{"formula": "diffusion of the pair of substitutional Sb and a vacancy on Si sites along the coherent interface of C54 TiSi2(001) with O-terminated α-quartz SiO2(0001)", "case": "surface meshes matched 1:1, azimuthal rotation 0.1°, epitaxial strains in SiO2 of -2.9% and -3.4%, Miller indices for a < b < c", "xc": "PBEsol", "remark": "the same calculation in r2SCAN missed its lab check; an idealized interface", "segregation energy relative to the same defect in bulk TiSi2 (negative = favourable) [eV]": -3.01}
{"formula": "amorphous In-Ga-Zn oxide (In:Ga:Zn = 5:1:3)", "case": "O atom (bonded to 2 In and 2 Zn; 2.75 Å from the defect) at two interstitial H from a split H2 (charge 0; as one H on metal and a hydroxyl; the metals nearest to either H are Zn at 1.7 Å, Zn at 2.0 Å, In at 2.5 Å, In at 2.6 Å and In at 2.6 Å)", "xc": "r2SCAN", "remark": "such values missed their lab check; a learned potential made the glass", "¹⁷O NMR quadrupolar coupling parameter C_Q [MHz]": 2.69, "EFG asymmetry parameter η": 0.73}
{"formula": "diamond cubic silicon", "case": "selenium–sulfur defect pair (Se(Si)–S(Si)), charge +1, spin 1/2, about C3v symmetry, nucleus: Si with 3 Si at 2.33 to 2.35 Å and 1 Se at 2.41 Å, 4.77 Å from the atom with the most spin, mean of 3 alike", "xc": "PBEsol on HSE06 geometries", "remark": "probably depends on the cell's size; sensitive to the k-mesh; the isotropic part lacks core polarization", "isotropic ²⁹Si hyperfine parameter A_iso [MHz]": -9.12, "A_dip(²⁹Si) (A∥ = A_iso + 2A_dip) [MHz]": -4.06}
{"formula": "Rh(acac)3 adsorbed on Al/Rh-terminated RhAl(110)", "case": "acac: acetylacetonate", "xc": "optB88-vdW//rev-vdW-DF2", "remark": "the same calculation in rev-vdW-DF2 missed its lab check on binding energies", "ΔG of adsorption at 200 °C and a pressure of 10 Pa, harmonic adsorbate model [eV]": 0.16, "ΔG of adsorption at 300 °C and a pressure of 10 Pa, harmonic adsorbate model [eV]": 0.54, "ΔG of adsorption at 400 °C and a pressure of 10 Pa, harmonic adsorbate model [eV]": 0.92}
{"formula": "HfO2/Si(001)", "case": "O atom (bonded to 2 Si at 1.68 to 1.69 Å and 1 Hf at 2.72 Å; 4.3 Å from the defect's centre; 0.4 Å into the amorphous HfO2 from the interface) at a Si dangling bond (backed by three Si) with N in place of the Si (charge 0; 1.0 Å into the Si from the interface) in a stack", "xc": "r²SCAN ΔSCF on HSE06 geometries", "remark": "atoms' shifts narrowly missed their lab check; one small model of the interface", "change in the same atom's O 1s binding energy on introducing the defect [eV]": 0.01}
{"formula": "single H2 molecule on freestanding graphene with a pore formed by removing two fused rings (ten carbons) and capping each of the 8 edge atoms with one H", "xc": "transition-state theory on RPBE-D3(0) on r²SCAN+rVV10 geometries", "remark": "not checked against measurements; rough, by a factor of ten or more; no tunnelling", "log₁₀ of the per-pore translocation rate in s⁻¹ from gas at 25 °C and 1 bar": 8.5, "log₁₀ of the per-pore translocation rate in s⁻¹ from gas at 400 °C and 1 bar": 8.2}
{"formula": "Si4O5N2 on Si(001)", "case": "Si atom (bonded to 1 H at 1.61 Å and 3 Si at 2.34 to 2.38 Å; bonded to the added H; 4.6 Å into the Si from the interface) at interstitial H (charge +1; 5.4 Å into the Si from the interface) in a stack", "xc": "HSE06", "remark": "one small model of the interface", "ground-state Si partial charge from intrinsic atomic orbitals [e]": 0.21}
{"formula": "o-hafnia", "sg": "Pca2_1", "case": "zirconium–silicon defect pair (Zr(Hf)–Si(Hf)), charge +1, spin 1/2, about C1 symmetry, nucleus: O with 1 Si at 1.87 Å and 2 Hf at 2.10 to 2.23 Å, 2.22 Å from the atom with the most spin", "xc": "HSE06", "remark": "the electron may be partly the host's own", "p-projected spin magnetization within the atom's PAW sphere [electrons]": 0.223}
{"formula": "cubic yttria", "sg": "Ia-3", "case": "germanium–germanium defect pair (Ge(Y)–Ge(Y)), global-minimum configuration found for each charge state", "xc": "HSE06", "remark": "not checked against measurements", "defect relaxation volume in charge state -2 at E_F = E_VBM [Å³]": 10.0, "relaxation volume in charge state -2 with the Fermi level at the conduction band minimum [Å³]": 0.8, "lower bound over defect orientations of the formation energy change per unit tensile biaxial strain in the (001) plane, charge -2, Fermi level at VBM [meV/%]": -108, "biaxial strain coefficient of the defect formation energy ((001) plane, tensile positive), highest value over all orientations, charge state -2, Fermi energy at the valence-band edge [meV/%]": -81, "minimum ∂E_form/∂ε over orientations, uniaxial tension along [110] with lateral relaxation, charge state -2, Fermi level at E_v [meV/%]": -89, "upper limit over orientations of the formation energy vs. tensile strain slope, uniaxial stress along [110], charge -2, Fermi energy at the valence band edge [meV/%]": 24}
{"formula": "amorphous oxide of Ga and Zn in the atomic ratio 5:1", "case": "H atom (neighbours Ga at 1.59 Å (which has 3 O), Ga at 1.74 Å (4 O); nearest O at 2.32 and 2.47 Å) at an O vacancy with two H 2.7 and 4.2 Å away (charge +2; as one H on metal and a hydroxyl; the missing O was bonded to 3 Ga; the metals nearest to the vacant site are Ga at 2.0 Å, Ga at 2.1 Å, Ga at 2.4 Å, Ga at 2.8 Å and Ga at 3.4 Å)", "xc": "LAK on r²SCAN geometries", "remark": "such values missed their lab check, which had only other elements; a learned potential made the glass", "²H quadrupole coupling constant C_Q [MHz]": 0.108, "EFG asymmetry parameter η": 0.18}
{"formula": "[TiCl2(OH)2(H2O)2]⁻ dissolved in water", "case": "geometry: octahedral, multiplicity: 2", "xc": "B3LYP-D4/C-PCM with 12 explicit outer waters", "av. Ti–Cl bond distance [angstrom]": 2.538, "mean Ti–O(hydroxido) bond length [angstrom]": 1.924, "average Ti–O_w bond distance [angstrom]": 2.325, "number of H-bonds donated to outer-shell waters": 5, "number of H-bonds accepted from outer-shell waters": 7}
{"formula": "Ge(110) with adsorbed H covering the rest of the surface", "case": "band of the bend of GeH bonded to three Ge (2 modes per cell) beside the reacting site before the step SiH2Cl2(g) → SiHCl2* + H* (at two bonded surface atoms (bare Ge and bare Ge)), 1.4 nm² per periodic cell", "xc": "rev-vdW-DF2", "harmonic vibrational frequency (intensity-weighted average) [cm⁻¹]": 547}
{"formula": "hydroxylated (0001) surface of α-Al2O3 at a bridging OH coverage of 15.3 nm⁻²", "case": "band of the bend of OH bonded to two Al (the 3rd highest in wavenumber of 4 such; one mode per cell) at the reacting site after the step O-H* + MoF6 → O-MoF5* + HF, 1.4 nm² per periodic cell", "xc": "PBEsol", "remark": "not checked against measurements; the product may have lower forms", "IR intensity per cell with the field normal to the surface [km/mol]": 9.5}
{"formula": "O_i near the Al2SiO5/GaN(0001) interface", "case": "1.3 Å into the amorphous Al2SiO5 from interface 2, the N face, (000-1), of GaN against Al2SiO5, bonded to 2 Al + 1 Si at charge +2, bonded to 3 Al at charge -2, Fermi level at the VBM of GaN, against O2 molecules", "xc": "r2SCAN", "remark": "one site in one model; its depth differs with its charge; not checked against measurements", "formation energy, charge state -1 [eV]": 1.65}
{"formula": "layered hexagonal phase of ZnO with hafnium on 4.17% of the cation sites and a compensating cation-vacancy concentration of 4.17% of those sites, constrained to stay flat", "case": "fully relaxed, single Zn44Hf2O48 SQS", "xc": "HSE06 on r²SCAN+rVV10 geometries", "remark": "this method missed its lab check", "computed electronic band gap (counting any defect levels) [eV]": 2.58}
{"formula": "amorphous 2:3:1 indium-gallium-zinc oxide", "case": "Ga atom (bonded to 4 O; 3.41 Å from the defect) at interstitial H (charge +1; as a hydroxyl; nearest metals Ga at 2.4 Å, Ga at 2.6 Å, In at 2.7 Å, Ga at 2.8 Å and Ga at 3.0 Å)", "xc": "HSE06 on r²SCAN geometries", "remark": "such values missed their lab check; a learned potential made the glass", "⁷¹Ga quadrupolar coupling constant C_Q [MHz]": -20.6}
{"formula": "one Sc atom on substrate-free monolayer 1H-MoSe2 with an isolated O_Se point defect in the top Se sublayer", "case": "relaxed adsorption geometry, approach from above", "xc": "r²SCAN+rVV10", "remark": "this method missed its lab check", "signed height from the midplane of the layer, positive above [angstrom]": 2.39}
{"formula": "loss of one H atom from adsorbed CH3CH2I to the Rh(111) surface, leaving CH2CH2I* and H*, at a CO precoverage of 9.9 per nm²", "case": "slab cell with a surface area of 1.01 nm²", "xc": "rev-vdW-DF2", "remark": "not checked against measurements", "Δ_rE for separately adsorbed species [eV]": 0.87}
{"formula": "C diffusion along the Cu(111)/N-terminated TiN(111) coincidence interface", "case": "4:3 heterointerface supercell, azimuthal angle 30°, misfit strain of -2.4% and -2.4% accommodated in TiN", "xc": "r2SCAN", "remark": "this method missed its lab check; an idealized interface", "E_m(C_i) along [-101] [eV]": 1.03, "E_m(C_i) along [1-21] [eV]": 1.03}
{"formula": "P3̅m1 HfS2 with V at 6.2×10²⁰ cm⁻³ on 4.17% of Hf sites", "case": "periodically doped bulk layered solid, neutral dopants, cell held at the pristine r2SCAN+rVV10 size and shape, no spin-orbit interaction", "xc": "r²SCAN on r²SCAN+rVV10 geometries", "remark": "not checked against measurements", "computed centroid of the lowest majority-spin in-gap impurity band above the VBM [eV]": 0.12, "computed low-energy edge of the first majority-channel impurity band in the forbidden gap, referenced to the valence band edge [eV]": 0.05, "computed upper edge of the lowest majority-spin in-gap impurity band above the VBM [eV]": 0.19, "occupation of the lowest majority-spin impurity-derived band between the VBM and CBM [%]": 50, "V weight of the lowest majority-spin impurity band in the band gap [%]": 70, "fraction on the neighbours of V of the lowest majority-spin impurity band in the gap [%]": 14}
{"formula": "aqueous [Pt(C3H4N2)(OH)4(H2O)]", "case": "octahedral, singlet, ligand bound by 1 ring N, protonated at ring N; ligand, in any protonation state: pyrazole", "xc": "ωB97M-V/SMD//B3LYP-D4 with no outer waters", "Pt IAO atomic charge [e]": 1.71, "intrinsic atomic orbital charge on the pyrazole ligand [e]": 0.27, "net charge of the inner-sphere water molecule in the intrinsic atomic orbital basis [e]": 0.20, "average OH ligand charge (IAO) [e]": -0.55, "IAO charge on the most positive H [e]": 0.447}
{"formula": "CdF2(111)", "case": "reaction Cd* + 2 F* + HI(g) → Cd vacancy + CdFI(g) + HF(g) at a top Cd atom (originally bonded to 7 F), 1.50 nm² slab cell", "xc": "ωB97M-V//r²SCAN+rVV10", "remark": "r2SCAN+rVV10 missed its lab check on which materials etch", "overall ΔE per removed atom [eV]": 3.40}
{"formula": "reaction Si2H6* → 2 SiH3* on Co/Si-terminated CoSi(100) precovered with 1.9 (Cp) per nm²", "case": "slab cell with a surface area of 1.56 nm²", "xc": "rev-vdW-DF2", "remark": "this method missed its lab check on clean surfaces' barriers; it may split as it lands", "activation energy from the adsorbed reactant [eV]": 0.56}
{"formula": "TiN(111) with a complete NH monolayer at the would-be N positions", "case": "surface Ti atom (bonded to 3 N, and to 3 O of the adsorbate; 1.0 Å above the adsorbate-free surface's top heavy atom) beside intact adsorbed O3, coverage = 1.08/nm2", "xc": "r²SCAN ΔSCF on r²SCAN+rVV10 geometries", "remark": "its lab check passed, but had no case like this; an idealized termination; at best metastable, as a reacted form is lower; a bond of the surface opens", "E_B(Ti 2p3/2) − E_B(substrate Ti 2p3/2) [eV]": 1.11, "initial-state term of ΔE_B(Ti 2p3/2) relative to the substrate line [eV]": 0.28, "Ti 2p3/2 core-level shift from the substrate line (final-state part only) [eV]": 0.83}
{"formula": "amorphous oxide of In and Ga in the atomic ratio 1:2", "case": "O atom (bonded to 1 In and 2 Ga at 1.85 to 2.10 Å), pristine structure from quench run 6", "xc": "HSE06 on r²SCAN geometries", "remark": "such values missed their lab check; a learned potential made the glass", "¹⁷O NMR quadrupolar coupling parameter C_Q [MHz]": 4.20}
{"formula": "ruthenium", "sg": "Fm-3m", "case": "(110) biaxial tension, equal in-plane strains, zero out-of-plane normal stress", "xc": "r2SCAN", "remark": "past the first instability in r2SCAN", "volume strain ε_V at 15% in-plane biaxial strain [%]": 22.8, "volume strain ε_V at 16% in-plane biaxial strain [%]": 23.6}
{"formula": "oxygen vacancy (V_O) close to the interface between amorphous La2O3 and amorphous HfO2", "case": "d = 0.4 Å from interface 2 into a-HfO2, first shell 3 Hf / 1 La", "xc": "HSE06", "remark": "one site in one model; not converged with the cell's size; a lower structure may be missing; this method missed its lab check", "+2/0 trap level above the valence band edge of amorphous La2O3 [eV]": 3.67, "trap depth below the conduction band of amorphous La2O3, +2/0 transition [eV]": 1.06, "+2/0 trap level above the valence band edge of amorphous HfO2 [eV]": 4.41, "trap depth below the conduction band of amorphous HfO2, +2/0 transition [eV]": 1.14}
{"formula": "clausthalite (lead selenide)", "case": "silicon interstitial defect (Si(i))", "xc": "r²SCAN+rVV10", "Q_Bader(Si), q = +4 [e]": 2.13, "Q_Bader(Si), q = +2 [e]": 1.47}
{"formula": "polar orthorhombic (Pca21) HfO2 with Sc on 6.25% of the cation sites and compensating vacancies on 1.56% of the O sites", "case": "clamped to the polar phase's (001) plane at -1% biaxial strain, in its own lowest orientation, one quasi-random Hf30Sc2O63 cell", "xc": "r2SCAN", "remark": "not checked against measurements", "smallest of the three pseudocubic lattice parameters [angstrom]": 4.980, "intermediate pseudocubic lattice parameter [angstrom]": 5.102, "maximum pseudocubic lattice parameter [angstrom]": 5.188}
{"formula": "IGZO", "sg": "P2/m", "case": "vacancy–aluminum defect pair (V(Zn)–Al(Ga)), cation-ordered cell, M = 0 μB at charge 0, M = 1 μB at charge -1, metastable structure in charge state 0", "xc": "HSE06", "remark": "one charge is never the lowest (negative U); may be a broken-symmetry spin state; such barriers missed their lab check, and real ones can be far lower", "Marcus electron-capture barrier, q = 0 [eV]": 0.43, "non-radiative hole-capture barrier by Marcus theory, starting from charge state -1 [eV]": 0.00}
{"formula": "pristine fcc Cu", "case": "(001) planes pulled apart along their normal at 0 K, in-plane lattice constrained, no shear, smallest repeat cell with slip ruled out, positive for tension", "xc": "PBEsol", "normal stress σ at a strain of 33.75% [GPa]": 28.0, "normal stress σ at a strain of 34.5% [GPa]": 28.0, "normal stress σ at a strain of 36% [GPa]": 27.8, "normal stress σ at a strain of 39% [GPa]": 27.4, "normal stress σ at a strain of 42% [GPa]": 26.7}
{"formula": "Hf0.5Zr0.5O2 (polar orthorhombic Pca2₁) doped with Sr on 3.12% of the cation sublattice and charge-balanced by vacancies on 1.56% of O sites", "case": "+3% biaxially strained (001) film, disorder represented by a single Zr16Hf15SrO63 SQS, concerted polarization flip via Pbcm as the oxygens pass between cations from one side of their plane to the other", "xc": "r²SCAN+rVV10", "remark": "this method missed its lab check; real films switch at far lower fields", "intrinsic coercive field from the maximum slope of the switching path, forward [MV/cm]": 15.7, "E_c (intrinsic, max. path slope, backward) [MV/cm]": 15.6}